formula; system; functional; remark; result
amorphous oxide of Ga and Zn in the atomic ratio 1:1; "O atom (bonded to 2 Ga and 2 Zn; 3.05 Å from the defect) at an O vacancy holding two H (charge +2; as one H on metal and a hydroxyl; the missing O was bonded to 2 Ga and 1 Zn; nearest metals Ga at 1.9 Å, Ga at 1.9 Å, Ga at 3.5 Å, Zn at 3.8 Å and Ga at 3.8 Å)"; r2SCAN; "such values missed their lab check; a learned potential made the glass; includes a lasting rearrangement of the glass; the sign means little, as η is near 1"; "¹⁷O quadrupolar coupling constant C_Q 2.78 MHz; quadrupolar asymmetry parameter ηQ 0.93"
amorphous indium gallium zinc oxide with an atomic ratio of In:Ga:Zn = 5:1:6; "O atom (bonded to 2 In and 1 Ga; 3.44 Å from the defect) at interstitial H (charge -1; as a hydroxyl; nearest metals Zn at 2.5 Å, Zn at 2.6 Å, Ga at 2.7 Å, In at 2.7 Å and In at 2.8 Å)"; HSE06 on r2SCAN geometries; "such values missed their lab check; a learned potential made the glass; it may ionize in a larger cell; metals trap two of the electrons, and in HSE06 such forms are almost never as stable as charge +1; includes a lasting rearrangement of the glass"; ¹⁷O quadrupolar coupling constant C_Q 5.00 MHz
amorphous oxide of Ga and Zn in the atomic ratio 2:1; "O atom (bonded to 2 Ga; to 2 Ga and 1 Zn without the defect; 1.78 Å from the defect) at interstitial H (charge +1; as a hydroxyl; nearest metals Ga at 2.4 Å, Ga at 2.4 Å, Ga at 2.6 Å, Ga at 2.9 Å and Ga at 2.9 Å)"; HSE06 on r2SCAN geometries; "such values missed their lab check; a learned potential made the glass; includes a lasting rearrangement of the glass"; ¹⁷O quadrupolar coupling constant C_Q 4.88 MHz
amorphous In-Zn oxide (In:Zn = 1:3); "O atom (bonded to 1 In and 3 Zn; 3.04 Å from the defect) at an O vacancy (charge +2; the missing O was bonded to 2 In and 2 Zn; nearest metals Zn at 2.3 Å, Zn at 2.4 Å, In at 2.5 Å, In at 2.6 Å and Zn at 2.9 Å)"; LAK on r2SCAN geometries; "such values missed their lab check; a learned potential made the glass; the sign means little, as η is near 1"; ¹⁷O quadrupolar coupling constant C_Q 2.14 MHz
amorphous indium gallium zinc oxide with an atomic ratio of In:Ga:Zn = 1:3:6; "O atom (bonded to 2 Ga and 2 Zn; 3.71 Å from the defect) at interstitial H (charge +1; as a hydroxyl; nearest metals Ga at 2.4 Å, Ga at 2.5 Å, Zn at 2.6 Å, Zn at 2.7 Å and Ga at 2.9 Å)"; HSE06 on r2SCAN geometries; "such values missed their lab check; a learned potential made the glass"; ¹⁷O quadrupolar coupling constant C_Q 3.95 MHz
amorphous indium gallium zinc oxide with an atomic ratio of In:Ga:Zn = 4:2:3; "O atom (bonded to 1 Ga and 2 Zn; 2.78 Å from the defect) at an O vacancy holding one H (charge -1; as H on metal; the missing O was bonded to 2 In and 2 Zn; nearest metals In at 1.7 Å, In at 2.1 Å, Zn at 2.3 Å, Zn at 2.3 Å and In at 3.2 Å)"; LAK on r2SCAN geometries; "such values missed their lab check; a learned potential made the glass; metals trap two of the electrons, and in HSE06 such forms are almost never as stable as charge +1"; ¹⁷O quadrupolar coupling constant C_Q 5.03 MHz
amorphous oxide of In and Ga in the atomic ratio 1:5; "O atom (bonded to 2 In and 1 Ga; 2.52 Å from the defect) at interstitial H (charge +1; as a hydroxyl; nearest metals Ga at 2.4 Å, In at 2.6 Å, Ga at 2.7 Å, Ga at 2.9 Å and Ga at 3.0 Å)"; LAK on r2SCAN geometries; "such values missed their lab check; a learned potential made the glass"; ¹⁷O quadrupolar coupling constant C_Q 4.40 MHz
amorphous oxide of In and Zn in the atomic ratio 1:2; "O atom (neighbours Zn at 1.98 Å (which has 4 O), In at 2.18 Å (5 O), In at 2.23 Å (6 O), Zn at 2.24 Å (3 O); 3.2 Å from the defect) at an O vacancy (charge 0; the missing O was bonded to 3 Zn; nearest metals Zn at 1.5 Å, Zn at 1.7 Å, Zn at 1.7 Å, Zn at 2.9 Å and Zn at 3.2 Å)"; LAK on r2SCAN geometries; "such values missed their lab check; a learned potential made the glass"; "¹⁷O quadrupolar coupling constant C_Q 2.05 MHz; quadrupolar asymmetry parameter ηQ 0.42"
amorphous oxide of In and Zn in the atomic ratio 5:1; "O atom (bonded to 2 In and 2 Zn; 2.55 Å from the defect) at interstitial H (charge +1; as a hydroxyl; nearest metals Zn at 2.5 Å, In at 2.6 Å, In at 2.6 Å, In at 3.0 Å and Zn at 3.2 Å)"; LAK on r2SCAN geometries; "such values missed their lab check; a learned potential made the glass; the sign means little, as η is near 1"; ¹⁷O quadrupolar coupling constant C_Q 1.77 MHz
amorphous oxide of Ga and Zn in the atomic ratio 5:1; "O atom (bonded to 3 Ga; to 3 Ga and 1 Zn without the defect; 2.89 Å from the defect) at an O vacancy (charge 0; the missing O was bonded to 3 Ga; nearest metals Ga at 1.6 Å, Ga at 1.7 Å, Ga at 2.1 Å, Zn at 2.8 Å and Ga at 3.0 Å)"; r2SCAN; "such values missed their lab check; a learned potential made the glass"; "¹⁷O quadrupolar coupling constant C_Q 4.44 MHz; quadrupolar asymmetry parameter ηQ 0.52"
amorphous oxide of In and Ga in the atomic ratio 3:1; O atom (bonded to 3 In and 1 Ga at 1.98 to 2.18 Å), defect-free, quenched sample 8; r2SCAN; "such values missed their lab check; a learned potential made the glass"; "¹⁷O quadrupolar coupling constant C_Q -1.12 MHz; quadrupolar asymmetry parameter ηQ 0.85"
amorphous Ga-Zn oxide (Ga:Zn = 1:5); "O atom (bonded to 1 Ga and 3 Zn; 2.68 Å from the defect) at interstitial H (charge -1; as a hydroxyl; nearest metals Ga at 2.4 Å, Zn at 2.6 Å, Zn at 2.7 Å, Zn at 2.8 Å and Zn at 2.8 Å)"; HSE06 on r2SCAN geometries; "such values missed their lab check; a learned potential made the glass; metals trap two of the electrons, and in HSE06 such forms are almost never as stable as charge +1; includes a lasting rearrangement of the glass"; ¹⁷O quadrupolar coupling constant C_Q 1.55 MHz
amorphous oxide of In and Ga in the atomic ratio 2:1; "O atom (neighbours In at 2.14 Å (which has 5 O), In at 2.20 Å (5 O), In at 2.25 Å (4 O), In at 2.40 Å (6 O); 2.35 Å from the defect) at an O vacancy holding one H (charge -1; as H on metal; the missing O was bonded to 2 In and 1 Ga; nearest metals Ga at 1.5 Å, In at 2.0 Å, In at 2.6 Å, In at 3.2 Å and Ga at 3.2 Å)"; r2SCAN; "such values missed their lab check; a learned potential made the glass; it may ionize in a larger cell; metals trap two of the electrons, and in HSE06 such forms are almost never as stable as charge +1"; "¹⁷O quadrupolar coupling constant C_Q -2.40 MHz; quadrupolar asymmetry parameter ηQ 0.81"
non-crystalline Ga2O3; O atom (bonded to 3 Ga at 1.90 to 2.12 Å), defect-free, quenched sample 7; HSE06 on r2SCAN geometries; "such values missed their lab check; a learned potential made the glass"; ¹⁷O quadrupolar coupling constant C_Q 5.41 MHz
melt-quenched amorphous InGaZnO4 (quench rate 3 K/ps); "O atom (bonded to 1 In, 1 Ga and 2 Zn; 2.64 Å from the defect) at an O vacancy with one H 3.4 Å away (charge -1; as H on metal; the missing O was bonded to 2 Ga and 2 Zn; the metals nearest to the vacant site are Zn at 1.3 Å, Zn at 1.6 Å, Ga at 2.3 Å, In at 2.8 Å and Ga at 3.2 Å)"; LAK on r2SCAN geometries; "such values missed their lab check; a learned potential made the glass; it may ionize in a larger cell; metals trap two of the electrons, and in HSE06 such forms are almost never as stable as charge +1"; ¹⁷O quadrupolar coupling constant C_Q -2.83 MHz
amorphous In-Zn oxide (In:Zn = 1:5); O atom (bonded to 1 In and 3 Zn at 1.94 to 2.16 Å), defect-free, quenched sample 4; HSE06 on r2SCAN geometries; "such values missed their lab check; a learned potential made the glass"; ¹⁷O quadrupolar coupling constant C_Q -2.86 MHz